Computed values

[DFT (LDA)] CdHgTe2 (P3m1): bulk modulus = 45 GPa
[MACE-MPA-0 (machine-learned potential)] TaNb3N4 (P-6m2): bulk modulus = 347 GPa
[LDA+U] Cd2ZnTe3 (I-4m2, #119): bulk modulus = 49 GPa
[GFN1-xTB (tight binding)] SiSn (R-3m, #166): bulk modulus = 53 GPa
[DFT (r2SCAN)] PdCd3 (Pm-3m, #221): bulk modulus = 95 GPa
[MACE-MPA-0 (machine-learned potential)] HfVTiN3 (P3m1, #156): bulk modulus = 245 GPa
[optB88-vdW] TaReTe4 (P-6m2, #187): bulk modulus = 37 GPa
[optB86b-vdW] TaGe (Fm-3m, #225), on the lattice of HfGe: bulk modulus = 101 GPa
[PET-OMAD-S (machine-learned potential)] Ga3PAs2 (P3m1, #156): bulk modulus = 68 GPa
[PET-MAD-S 1.6 (machine-learned potential)] Ga3SbAs2 (Imm2): bulk modulus = 58 GPa
[PET-MAD-S 1.6 (machine-learned potential)] AlSbP2Br2 (P2/m): bulk modulus = 42 GPa
[GFN1-xTB (tight binding)] wurtzite GaN: bulk modulus = 98 GPa; vs lab value: bulk modulus 194 GPa (hexagonal, Voigt average of measured single-crystal stiffnesses)
[PET-MAD-S 1.6 (machine-learned potential)] Ga2AlN2Sb (Imm2) (remark: doubtful: it relaxed to a cell whose proportions differ from the given one's by over 8%): bulk modulus = 49 GPa
[PET-OMAD-S+D3(BJ) (machine-learned potential)] NaLiH2 (P4/mmm, #123): bulk modulus = 30 GPa
[DFT-PBEsol] In2GaP2Sb (P3m1, #156): bulk modulus = 59 GPa
[DFT-PBEsol] CuZnO2 (P3m1): bulk modulus = 147 GPa
[MACE-MPA-0 (machine-learned potential)] BiSb (R3m, #160): bulk modulus = 33 GPa
[MACE-MPA-0 (machine-learned potential)] Mg6Sb3As (R-3m, #166): bulk modulus = 41 GPa
[PET-MAD-S 1.6+D3(BJ) (machine-learned potential)] In2Ga3As5 (C2, #5): bulk modulus = 61 GPa
[DFT (r2SCAN)] InNa3S2 (Pmmm, #47): bulk modulus = 23 GPa
[PET-OMAD-S (machine-learned potential)] In6Al2P7As (P3m1, #156): bulk modulus = 66 GPa
[MACE-MPA-0 (machine-learned potential)] LiSnNO (Pca2_1, #29): bulk modulus = 63 GPa
[SevenNet-l3i5 (machine-learned potential)] LiNbO3-type InFeO3 (remark: not the ground state): bulk modulus = 164 GPa
[SevenNet-0 (machine-learned potential)] Sr6SnPbO2 (Fm-3m, #225): bulk modulus = 43 GPa
[MACE-MPA-0 (machine-learned potential)] In5SbAs4 (R3m): bulk modulus = 48 GPa
[PET-OMat-S (machine-learned potential)] Mg2SSe (P3m1, #156): bulk modulus = 49 GPa
[SevenNet-0 (machine-learned potential)] TeSnO4 (Cmmm, #65): bulk modulus = 155 GPa
[MACE-MPA-0 (machine-learned potential)] CoNiGe4 (P4/nmm, #129): bulk modulus = 122 GPa
[MACE-MPA-0 (machine-learned potential)] HfC (P63/mmc): bulk modulus = 208 GPa; vs lab value: HfC (Fm-3m): bulk modulus 241 GPa (298 K)
[EAM (force field)] Fe3CoPdAu (Amm2): bulk modulus = 157 GPa
[DFT-PBE] HfO2 (P4_2/nmc, #137): bulk modulus = 180 GPa; vs lab value: HfO2 (PbCl2 type, Pnma): bulk modulus 340 GPa
[MACE-MPA-0 (machine-learned potential)] NiAg11Sn3Sb (Pm, #6): bulk modulus = 68 GPa